Computed values

When AlGaB4N6 [Pm] ((1+1) SL) is calculated with DFT (PBEsol), the electron effective mass m* is 0.43 m_e.
When Sr2SeS [P4/mmm] (1 + 1 superlattice) is calculated with DFT-LDA (remark: doubtful), the electron effective mass m* is 0.40 m_e.
We ran DFT (PBEsol) on Li2TaNbO6 [R3] ((1+1) SL) (remark: doubtful) and found that its electron effective mass m* is 1.22 m_e.
We ran DFT-LDA on rocksalt BaTe and found that its electron effective mass m* is 0.35 m_e.